First-principles data

DFT-r2SCAN run on amorphous InGaZnO4 with a low mass density of 5.24 g cm⁻³, O vacancy (charge +1; the missing O was bonded to 2 In and 1 Zn; nearest metals Zn at 1.9 Å, In at 2.3 Å, In at 2.5 Å, Ga at 3.1 Å and Ga at 3.8 Å) (remark: not checked against measurements; a learned potential made the glass; this form is never the stable one in HSE06) finished: rms EPR linewidth ΔB_rms (whole pattern, In, Ga and H hyperfine structure) = 43.5 mT, second-moment width √M2 of the full In, Ga and H ESR hyperfine envelope omitting the nucleus with the largest share of M2 = 21.7 mT, fractional spin participation ratio in a supercell of approximately 170 atoms = 0.038